Computed values

At the r²SCAN level, Si: silicon with 1 As and 2 Ga added, and 1 Si removed, structure dbc25b shows an E − E_start of -0.39 eV.